Simulation summary

[HSE06, as a correction to r2SCAN+rVV10] monoclinic Hg2InGa2AlS8 (100) (No. 3) (remark: about 0.7 eV less on a face of like energy): HSE06 ionisation potential (IP) for the lowest-energy facet = 7.48 eV, electron affinity (EA) from the HSE06 hybrid functional = 4.68 eV